Calculated properties

TiVW2N4 (space group Amm2) was studied in r²SCAN, where its electronic DOS in a window of about ±0.2 eV centered on the Fermi energy equals 0.303 states/eV per atom. Mg2CdZnTe4 (space group Cm) was studied in r²SCAN, where its shortest Te–neighbor distance in the first coordination shell equals 2.672 Å and its longest Te–neighbour distance in the first coordination sphere equals 2.837 Å. CdHg5S4Te2 (space group P3m1) (+1% uniaxial strain along [11-20]) was studied in PBEsol, where its V/N equals 28.2 A^3/atom. Within PBEsol, Mg3CdZn2O6 (space group P3m1) is found to have a formation energy per atom of -1.96 eV/atom. Hf3ZrCN2 (space group I4mm) (fixed Hf3NbCN2 cell) was studied in PBEsol, where its phonon-limited basal-plane resistivity at 300 K equals 30.12 μΩ-cm, its c-axis resistivity due to electron-phonon scattering at 300 K equals 28.09 μΩ-cm, its electron-phonon interaction constant lambda equals 0.608 and its electron mean free path λ (300 K) equals 4.076 nm. Ge3C (space group R-3m) was studied in r²SCAN, where its V/N equals 17.6 A^3/atom. Within r²SCAN, Ba4O3 (space group P-43m) (biaxially strained by +3.6% in the (111) plane) is found to have a minimum optical phonon frequency ω_min at the Γ point (imaginary modes negative) of 74.55 cm⁻¹. WC-type ZrS (biaxially strained by -2% in the (10-10) plane) was studied in LDA, where its electronic DOS in a window of about ±0.2 eV centered on the Fermi energy equals 0.146 states/eV per atom, its strain energy per atom equals 13.19 meV atom⁻¹, its direction-averaged in-plane stress σip (positive for tension) equals -6.223 GPa and its Fermi-surface average of vF equals 2.846 10⁵ m/s. Cd2ZnTe3 (space group P3m1) (+1% biaxial strain in the (0001) plane, other dimensions held) was studied in r²SCAN (remark: without LO-TO splitting), where its ω_max(Γ) equals 175 cm⁻¹. Within MS-B86bl, GeSiCSn (space group P3m1) is found to have a calculated band-gap energy of 0.00 eV. Pd3Se2 (space group R32) (at 10 GPa) was studied in r²SCAN, where its electronic DOS in a window of about ±0.2 eV centered on the Fermi energy equals 0.331 states/eV per atom. HfMo3Se2Te6 (space group P3m1) was studied in LDA, where its V/N equals 23.7 A^3/atom. TiMo2Si2C5 (space group R3m) (biaxially strained by +2% in the (0001) plane) was studied in r²SCAN, where its electronic DOS in a window of about ±0.2 eV centered on the Fermi energy equals 0.398 states/eV per atom, its strain energy per atom equals 10.88 meV atom⁻¹ and its direction-averaged in-plane stress σip (positive for tension) equals 7.182 GPa. RbBrF6 (space group R-3m) (biaxially strained by +1.5% in the (10-10) plane) was studied in PET-OMat-S (machine-learned potential), where its minimum optical phonon frequency ω_min at the Γ point (imaginary modes negative) equals -64.70 cm⁻¹. TiSi2C3 (space group P63mc) (+3% uniaxial strain along [0001]) was studied in SOGGA11, where its calculated band-gap energy equals 0.94 eV. CaMgTl2Cl6 (space group R-3) was studied in GAM (remark: without LO-TO splitting), where its ω_max(Γ) equals 261 cm⁻¹. NaInS2 (space group P3m1) was studied in rSCAN, where its calculated smallest valence-to-conduction band gap at the same k-point equals 2.410 eV. Within PBEsol, TaCu3 (space group P4/mmm) is found to have an electronic DOS in a window of about ±0.4 eV centered on the Fermi energy of 1.348 states/eV per atom and a highest zone-center phonon frequency of the computed cell of 182.0 cm⁻¹. Sr3SiO5 (space group P-43m) was studied in PBEsol, where its Voigt–Reuss–Hill shear modulus equals 42.14 GPa, its polycrystalline Young's modulus (Hill) equals 110.1 GPa, its elastic tensor component C11 equals 133.0 GPa, its elastic tensor component C12 equals 75.82 GPa and its elastic tensor component C44 equals 54.63 GPa. Within HSE06, KScHf2O6 (space group Imm2) is found to have an average electron effective mass of 1.42 m0. MgCd3S3Se (space group P3m1) (biaxially strained by +2.4% in the (0001) plane) was studied in r2SCAN+D4, where its calculated smallest valence-to-conduction band gap at the same k-point equals 1.603 eV. Na2HgSiSSe3 (space group Cm) was studied in r²SCAN, where its V/N equals 25.1 A^3/atom. SrNiZnAl2 (space group I4mm) was studied in HSEsol, where its elastic tensor component C33 equals 99.46 GPa, its elastic tensor component C44 equals 40.79 GPa, its Voigt-Reuss-Hill Poisson ratio ν_VRH equals 0.300, its isotropic aggregate VP equals 4.885 km s⁻¹, its polycrystalline transverse sound velocity equals 2.611 km s⁻¹ and its ΘD (elastic) equals 325.4 K. Within mBEEF, Zr2V3Ir (space group R-3m) is found to have a V/N of 16.2 A^3/atom.